formula, symmetry, method, net magnetization [Bohr magnetons per atom]
InSrCsS3, "Cmcm, no. 63", vdW-DF3-opt2, 0.00